DFT results

amorphous SiO₂ containing one OH for every six silicon atoms (simulated as Si₃₆O₇₅H₆), one H2 molecule, at one cell's bottleneck, in a ring of 10 Si and 10 O atoms, centred 1.65 Å from the nearest atom of the undisturbed glass, closest contact H to H 2.01 Å, at the transition state
functional: r2SCAN+rVV10
remark: the glass is a bond-switching model
harmonic wavenumber ν̃ of the highest-frequency guest mode in a rigid glass matrix: 4430 cm^-1
2nd highest harmonic frequency from the guest-only partial Hessian: 640 cm^-1
3rd highest harmonic frequency from the guest-only partial Hessian: 550 cm^-1
harmonic vibrational frequency of the guest's 4th highest mode with the glass atoms frozen: 490 cm^-1
harmonic vibrational frequency of the guest's 5th highest mode with the glass atoms frozen: 410 cm^-1

zirconium tritelluride (#11), r2SCAN structure, axes b < a < c
functional: r2SCAN meta-GGA
remark: without dispersion, so weakly bound layers or chains may lie too far apart
ρλ product (constant mean free path, from the direction-averaged conductivity): 40.9 ×10⁻¹⁶ Ω m²

the reaction cyclo[C(CH3)CH2CH2CH2CH2CH2]* → cyclo[C(CH3)CH2CH2CH2CH2CH]* + H* on Mo(110)
functional: RPBE//rev-vdW-DF2
remark: not checked against measurements
surface reaction energy ΔE, each adsorbate in its own cell: -0.51 eV

SiClF3 adsorbed on Si-terminated ZrSi2(021) (axes c < a < b)
functional: detailed balance with unit sticking on r2SCAN+rVV10//rev-vdW-DF2
remark: the same calculation in rev-vdW-DF2 missed its lab check on binding energies
log10 k_des (s⁻¹) at 200 °C: 13.2
log10 k_des (s⁻¹) at 300 °C: 13.5
log10 k_des (s⁻¹) at 400 °C: 13.7

Cr3Si-type trimolybdenum silicide, (110) top surface, current in that plane and perpendicular to [001], single crystal with fully diffuse surfaces
functional: r2SCAN + a Boltzmann size-effect model
remark: not checked against measurements; its bulk resistivity comes from a calculation that missed its lab check
thin-film resistivity at 295 K and 5 nm thickness: 20.2 uOhm cm
thin-film resistivity at 295 K and 10 nm thickness: 16.7 uOhm cm
thin-film resistivity at 295 K and 20 nm thickness: 14.8 uOhm cm

the gas-phase dissociation WF5(SMe) → WF4(SMe) + F
functional: ωB97M-V//ωB97X-D3(BJ)
remark: not checked against measurements
bond dissociation energy at 0 K: 4.03 eV

c-elemental silicon, F interstitial complexed with Sb on a lattice site, in its lowest form at each charge
functional: DD-r2SCAN
remark: the pair may not be bound
(+2/0) transition level above the valence band: 0.15 eV
dε(+2/0)/dP, referenced to the VBM: -20 meV/GPa
pressure coefficient of EC − ε(+2/0): 3 meV/GPa

Dy-doped rocksalt AlN with 16.7% of the cation sites substituted, stress-free, one quasi-random Al40Dy8N48 cell
functional: r2SCAN+rVV10
remark: this method missed its lab check
relative energy with respect to the wurtzite phase: 391.0 meV per formula unit

CO₂ on clean AlN(101̄0), coverage 1.08 per nm², intact
functional: rev-vdW-DF2//r2SCAN+rVV10
remark: not checked against measurements
adsorbate binding energy Eb (more negative = stronger binding): -2.51 eV

a-InGaZnO (In:Ga:Zn = 2:1:2), In atom (bonded to 5 O at 2.09 to 2.18 Å) (the lower in coupling of 2 such), defect-free, quenched sample 3
functional: HSE06 on r2SCAN geometries
remark: such values missed their lab check, which had only other elements; a learned potential made the glass
¹¹⁵In C_Q: 181 MHz

4H-SiC (P63mc), Re on Si's site, on the quasi-cubic site of Si, net spin 1 μB at charge +2 and 2 μB at charge +1
functional: DD-r2SCAN
remark: such barriers missed their lab check, and real ones can be far lower
classical activation energy for hole capture at charge +1, from the CC diagram: 0.01 eV
Marcus-theory energy barrier to hole capture, initial charge +1: 0.01 eV

amorphous Ga2O3, Ga atom (bonded to 5 O; 2.91 Å from the defect) (the higher in coupling of 2 such) at an O vacancy holding two H (charge 0; as two H on metals; the missing O was bonded to 3 Ga; nearest metals Ga at 1.6 Å, Ga at 1.8 Å, Ga at 2.7 Å, Ga at 2.8 Å and Ga at 3.4 Å)
functional: LAK on r2SCAN geometries
remark: such values missed their lab check; a learned potential made the glass
NQCC C_Q for Ga-71: 17.3 MHz

HF-aided reaction of Si(NHSiH₃)₃-NH₂ (SiN cluster model) with liquid water to break the Si-N bond, 3 further explicit waters, etchant at 1 mol/L, associative path
functional: PBE0-D3(BJ)/SMD//B3LYP-D4
remark: this method missed its lab check; in ωB97M-V/SMD it lies below a neighboring minimum, so is no barrier from that side
Gibbs free energy of TS2 (Si–N bond cleavage) relative to the separated reactants at 25 °C: 13.5 kJ/mol

Mo_2 cluster on the clean InP(110) surface, lowest form found, including any reaction with the surface
functional: rev-vdW-DF2
remark: the same calculation in r2SCAN+rVV10 missed its lab check; an atom lies within the surface; it reacts with the surface, and a lower structure may well be missing
per-atom dissociation energy of the supported cluster into isolated adatoms: 0.65 eV
energy per atom above the bulk-metal reference: 1.75 eV
binding energy per atom relative to free atoms (positive = bound): 5.01 eV

gas-phase dissociation MgCpH → MgCp + H
functional: CCSD(T)//ωB97X-D3(BJ)
remark: not checked against measurements
bond dissociation energy at 0 K: 3.02 eV

monoclinic ZrO2 (P21/c), Rh on Zr's site, net spin 1 μB at charge 0 and 0 μB at charge -1
functional: r2SCAN meta-GGA
remark: the host also self-traps holes; such energies were too low in their lab check
vertical emission energy for radiative capture of a hole by the defect in charge state -1: 0.65 eV
optical ionization energy (vertical) for hole detrapping from charge 0: 2.10 eV

Si₄O₅N₂/Si(001), Si dangling bond (backed by three Si, a centre of the Pb family) near the interface, 0.9 Å into the Si from interface 1, total charge 0, reaction: Si• + HF → Si-F + H
functional: HSE06 hybrid DFT
remark: one path at one site in one model; a route with other bond changes is lower; the released atom ends up bonded, not free; an end point may not be fully relaxed; more than one step, with one saddle converged; the path dips below its start; not checked against measurements
Ea (forward): 0.72 eV

SiO₂/Si₀.₅Ge₀.₅(001) strained to Si, added N atom (bonded to 2 Si at 1.63 Å with an angle of 140°; 0.1 Å into the Si0.5Ge0.5 from the interface) at an O vacancy with added N (charge -1; 0.1 Å into the Si0.5Ge0.5 from the interface) in a stack
functional: HSE06 ΔSCF
remark: atoms' shifts narrowly missed their lab check; one small model of the interface; the alloy is an ordered stand-in; includes a wider rearrangement of the stack; atoms move off their sites
N 1s core-level energy below the Si₀.₅Ge₀.₅ valence band maximum, with one-point calibration to experiment: 394.76 eV

Ca + Ni system (two neutral atoms in free space), lowest electronic state found, relative to the separate atoms
functional: scalar-relativistic ωB97M-V
remark: not checked against measurements
energy relative to the separated atoms at R = 0.2 Å: 10461.9 eV
energy relative to the separated atoms at R = 0.25 Å: 6434.5 eV
energy relative to the separated atoms at R = 0.3 Å: 4126.0 eV
energy relative to the separated atoms at R = 0.35 Å: 2772.9 eV
energy relative to the separated atoms at R = 0.4 Å: 1952.2 eV
energy relative to the separated atoms at R = 0.45 Å: 1425.9 eV

C interstitial at the Σ5 (210)[001] symmetric tilt GB of CsCl-structured NiAl, 5.45 solute atoms per nm²
functional: PBEsol + Landauer transport
remark: the same calculation in r2SCAN missed its lab check on pure metals' clean boundaries; the solute changed the boundary's structure; may not be converged
solute-induced increase in specific grain boundary resistance: 0.142 fΩ m²
area-specific resistance: 0.925 fΩ m²
mean electron reflection probability: 48.6 %
Landauer G/A: 0.5253 ×10¹⁵ S/m²

gas-phase reaction Ge(NMe2)2 → GeH(NMe2) + MeN=CH2
functional: r2SCAN-D4//PBE0-D3(BJ)
remark: not checked against measurements; the saddle lies below the separated products
enthalpy of activation, ΔH‡, at T = 298 K for one step: 141.5 kJ/mol

interstitial O in amorphous In-Ga-Zn oxide (In:Ga:Zn = 1:2:1), charge 0, as a peroxide ion, with O bonded to Ga at 1.91 Å, Zn at 1.94 Å, and O bonded to Ga at 1.87 Å
functional: r2SCAN meta-GGA
remark: a learned potential made the glass
d(O–O): 1.467 Å
highest harmonic LVM wavenumber of the defect in a rigid host: 907 cm^-1
mean Bader charge on those oxygen atoms: -0.70 e

methylated a-SiO₂ slab modeling SiOCH, bearing 2.8 Si-CH₃ groups and 1.4 OH groups per nm², (2,4-dimethylpentadienyl)(ethylcyclopentadienyl)ruthenium adsorbed on a full inhibitor layer of (dimethylamino)trimethylsilane (bound by SiMe3(NMe2) + H* → SiC3H9* + C2H7N; 0.7 per nm²), 1.45 nm² cell
functional: transition-state theory on optB88-vdW//r2SCAN+rVV10
remark: not checked against measurements; one patch of a glass that a learned potential made; the slab may have a lower form; with estimated vibrations
decadic logarithm of the molecular desorption rate constant in s⁻¹ at 150 °C: 9.3
decadic logarithm of the molecular desorption rate constant in s⁻¹ at 250 °C: 11.2
decadic logarithm of the molecular desorption rate constant in s⁻¹ at 350 °C: 12.4

one excess Cs atom in hydrogenated a-SiN at 20 at.% H, charge +1, mean over cells' lowest sites
functional: r2SCAN meta-GGA
remark: this method missed its lab check; the glass is a bond-switching model; the guest binds to a flaw of the glass in some cells
nearest-neighbour distance from Cs: 2.66 Å

CsCl-type CaHg (#221), r2SCAN structure
functional: r2SCAN meta-GGA
ρλ at constant λ: 10.5 ×10⁻¹⁶ Ω m²

YCo2Si2 (I4/mmm)
functional: r2SCAN meta-GGA
remark: not checked against measurements
square of the intraband plasma energy along the a axis: 12.0 eV²
ħ²ω_p² (Drude, E ∥ c): 26.3 eV²

ordered Hf₀.₅Zr₀.₅O₂ (#65), substitutional Y impurity at the Hf site
functional: r2SCAN meta-GGA
yttrium Bader net charge at a total defect charge of -1: 2.26 e

rutile TiO2 with 2 Ga for Ti and 1 O vacancy in 8 formula units, lowest arrangement found, (110) film at -2% biaxial strain, space group Cm, the ideal rutile cell's axes a ≤ b
functional: PBEsol on r2SCAN+rVV10 geometries
remark: not checked against measurements; for one orientation of the dopants
average Born effective charge of O along the a axis: -2.70 e
site-averaged b-axis Born effective charge of oxygen: -2.70 e
mean O Born charge Z* parallel to the c axis: -3.10 e

rutile SnO2 (P42/mnm), Ti on Sn's site, neutral, 1e20 defects/cm³, 300 K, relaxation-time approximation
functional: PBEsol (partly with r2SCAN force constants) + T-matrix and Boltzmann transport
remark: the same calculation in r2SCAN missed its lab check
frequency at which the cumulative κL reaches 50% of its total: 2.8 THz
cutoff phonon mean free path for 50% accumulation of κ_lat: 63 nm

Ir(C₂H₄) adsorbed on CO-precovered Ir(111) with 3.9 CO per nm², 1.03 nm² cell
functional: r2SCAN+rVV10//rev-vdW-DF2
remark: the same calculation in rev-vdW-DF2 missed its lab check on clean surfaces
ΔEf (vs. Ir(s), CH₄(g), H₂(g)): 2.42 eV
adsorption energy relative to that on the clean surface (positive = destabilized): 0.22 eV

aqueous oxidation of the Si-C bond of Si(OH)3-CH2SiH3 (a cluster model of SiC or SiCO) by peracetic acid, 3 further explicit waters, etchant at 1 mol/L, multistep oxidation
functional: r2SCAN-D4/SMD//B3LYP-D4
remark: this method missed its lab check
ΔG‡(25 °C, largest rise from reactants or any earlier minimum): 89.6 kJ/mol
log₁₀(k_TST/s⁻¹) per bond (25 °C, [etchant] = 1 M): -2.9

beta-trisilicon tetranitride, substitutional O impurity at the N site, on the 2c site with 3 Si neighbours at a mean 1.73 Å, with the pure elements as reservoirs
functional: HSE06 hybrid DFT
remark: not checked against measurements
formation energy ΔEf with the Fermi level at the center of the bandgap: -0.91 eV
defect charge state q (EF at midgap): 1 e
charge-state +1 formation energy (EF at the VB maximum): -3.79 eV
charge-state -1 formation energy (EF at the VB maximum): 4.09 eV